| Formula | Space group | Case | Method | γ_surf [J/m2] |
|---|---|---|---|---|
| Nb3Pd2 | I4/mmm | (101) surface, 11.0 Å film | r2SCAN meta-GGA | 2.4 |